Simulation summary

BEEF-vdW run on SrAlO3 (Pm-3m), keeping the SrFeO3 lattice finished: DOS near E_F (about ±0.2 eV) = 0.781 states/eV per atom